Hf₂MnIr [P4/mmm], Ir-193 Moessbauer spectrometry / r²SCAN / Ir isomer shift relative to Ir metal 1.21 mm/s